Simulation summary

CaCo2Ga2B (P4/mmm) was studied in DFT-r2SCAN, where its theoretical E_gap equals 0.00 eV.
Within DFT-HSE06, NiOsF6 (R-3) is found to have a theoretical E_gap of 2.25 eV.